Simulation summary

We ran PBE+D3(BJ) on HfZrTi₂O₈ in Pmm2, #25 and found that its volume per atom is 11 Å³ per atom.